formula; space group; system; theory; result
La2ZnCrO6; R-3; Sb(Zn) center, substituted fraction x = 1/4; MVS; "total magnetic moment per cell 11 μ_B; maximum spin magnetic moment on a single atom 2.650 μ_B"
(110) MgPtAs surface; F-43m; film thickness 6.4 Å; DFT (PBEsol); surface formation energy 1.02 J m-2
Ga2SSe2; I41md; neutral S vacancy, 30-atom cell, from the pure elements; HSE06 hybrid DFT; ΔEf 2.60 eV
TbNiBC; P4/nmm; Ag(Ni) center, substituted fraction x = 1/8; r2SCAN meta-GGA; "DOS near EF (about ±0.4 eV) 0.533 states/eV per atom; spin polarisation of the electronic states near the Fermi level -52.93 %; total magnetic moment per cell 48.89 μ_B; maximum spin magnetic moment on a single atom 6.000 μ_B"